compound, symmetry, case, theory, remark, result, experimental value
tetragonal KSiTe2, "I-42m, no. 121", -, r2SCAN+rVV10, -, net moment 0.00 μB/atom, -
Ta7PtB8, Pmmm, -, r²SCAN, -, bulk modulus 301 GPa, -
monoclinic Ag6BiO8(CO3), "Cc, no. 9", -, r2SCAN+rVV10, -, net moment 0.02 μB/atom, -
PbGd4Se3, I4/mmm, -, "r2SCAN+rVV10, at 300 K with vibrations", -, volume at 300 K with vibrations by r2SCAN 26.56 Å³ per atom, -
monoclinic Al2CrSe4, "C2/m, no. 12", -, r2SCAN+rVV10, -, shear modulus 19 GPa; Young's modulus 49 GPa, -
rhombohedral Ag4Zn4Sn3O12, "R3m, no. 160", -, r²SCAN, -, density 6.54 g/cm³; energy above competing phases 53 meV/atom; cohesive energy 3.95 eV/atom, -
hexagonal YScZrPbB3N, "P-6m2, no. 187", -, r²SCAN, -, density 7.03 g/cm³; energy above competing phases 145 meV/atom; cohesive energy 6.05 eV/atom; states at Fermi level 0.21 per eV per atom, -
trigonal Sc6Sn2O, "P-3m1, no. 164", -, r²SCAN, the magnetic order is undecided, largest atomic moment 0.36 μB; magnetisation 0.32 T; size of the spin polarisation at Fermi level 1 %; lead of parallel spins over the best other order 4 meV per magnetic atom, -
tetragonal BaSr(CN2)2, "P4/nbm, no. 125", -, r²SCAN, -, density 4.19 g/cm³; energy above competing phases 20 meV/atom; cohesive energy 5.72 eV/atom, -
rhombohedral CaMnO2, "R-3m, no. 166", -, r2SCAN+U, -, volume 12.3 Å³/atom, -
In2SeS2, Cm, -, HSE06, -, calculated band gap 1.44 eV, -
Na2TiO3, Cmc21, -, GGA-PBEsol, -, density 2.70 g/cm³; energy above competing phases 31 meV/atom, Na2TiO3 (phase not stated): density = 3.19 g/cm³
ScInF4, Cmcm, -, r²SCAN, -, net moment 0.00 μB/atom, -
triclinic Na5Fe6O12, "P-1, no. 2", (01-2) face, r2SCAN+U+rVV10, -, surface energy 0.85 J/m2, -
RbCa2Th2Ti4VO16, P21/c, -, r²SCAN, -, energy of formation -3.40 eV/atom, -
beta-ThSiO4, -, -, r²SCAN, -, bulk modulus 164 GPa, -